DFT results

Q: What does DFT (r2SCAN) give for In_V in a sheet of VHfS₂Se₂ (substitution level 1/6)?
A: The DOS within ~0.4 eV of EF is 0.322 states/eV per atom, the spin polarization around the Fermi energy is 76.04 %, the total spin magnetic moment of the cell is 4.077 Bohr magnetons and the largest single-site spin moment (m_max) is 1.536 Bohr magnetons.

Task: estimate the DFT (LDA) result for V_Ge⁰ (site 2 of 2) in Si₃CGe₂ in P3m1 (24 atoms per supercell).
Answer: DOS within ~0.4 eV of EF 0.259 states/eV per atom

Q: What does r2SCAN+rVV10 give for RuPt2Ni2Al5 in P4mm?
A: The DOS within ~0.4 eV of EF is 0.370 states/eV per atom.

Q: What does SG4 give for Mo substituting for Pt in fluorite-type PtAl2 in Fm-3m (1 in 16)?
A: The DOS within ~0.4 eV of EF is 0.401 states/eV per atom.